First-principles data

According to r²SCAN, Br4Cs2I2Sn (I4/mmm) has a formation energy of -1.45 eV/atom.
According to LAK, Pb2Hf5ZrO14 (Pm) (remark: doubtful: it includes the strain energy of another functional's geometry) has an energy of mixing from PbZr3O7 and PbHf3O7 in the P21/m structure of -0.282 meV/atom.
According to r²SCAN, intermetallic NbFe2In (Fm-3m) has a volume of 14.1 Å³/atom.
At the HSE level, the (11-20) surface plane of praseodymium aluminum hydride PrAlH6 (R-3m) (9.4 Å thick) shows a largest spin moment on one atom of 1.901 μB.
According to GGA-PBEsol, the (1 0 1) surface plane of intermetallic Hf5AlPb2 (I4/mcm) (9.8 Å thick) has a computed band gap of 0.00 eV.
According to PET-OMAD-S (machine-learned potential), the calcium palladium gallium germanide Ca3Pd2Ga3Ge (P-62m) has a bulk modulus of 62 GPa.
According to HSE, the (1 0 0) surface plane of BrCs2I3Pb (Immm) (8.8 Å thick) has an electron affinity of 2.91 eV.
According to HSE, La substituting for Sc (9-fold site) in Sc6Ru5Sn (C2/m) (1 in 12) has a substitution energy of 1.86 eV.
At the PET-OMat-S (machine-learned potential) level, gallium-site tin (Sn_Ga) (site 1 of 2) in defect chalcopyrite Ga2MnS4 (1/10 substitution) shows a substitution energy of 1.28 eV.
According to r²SCAN, a neutral calcium-on-plutonium antisite defect (Ca_Pu) in calcium plutonium oxide CaPuO4 (R-3m) (24 atoms/cell) (remark: doubtful) has a density of states within about 0.4 eV of the Fermi level of 0.177 states/eV per atom and a spin polarisation near the Fermi level of 88.25 %.
At the GGA-PBEsol level, intermetallic Ag6ZnSn2 (Immm) shows a computed band gap of 0.00 eV.
At the PET-MAD-S 1.6 (machine-learned potential) level, the neutral magnesium vacancy (V_Mg) (site 1 of 2) in magnesium cadmium zinc selenide Mg4CdZnSe6 (P2/m) (24-atom simulation cell, with respect to the elemental phases) shows a formation energy of 4.00 eV.
At the DFT-LDA level, sulfur-site chlorine (Cl_S) (site 3 of 3) in a sheet of indium sulfide In2S3 (1/12 substitution) (remark: doubtful) shows a work function of 4.76 eV.
At the r²SCAN level, a (11-20) film of Ta2Nb2C3 (about 8 Å thick (on the ordered crystal's own axes), with Ti for the outermost Ta) shows a computed band gap of 0.00 eV.
At the mBEEF level, In2Rh3S2 shandite shows a volume of 17.7 Å³/atom.
At the vdW-DF3-opt1 level, Al5In3 (Amm2) shows a density of states within about 0.4 eV of the Fermi level of 0.433 states/eV per atom.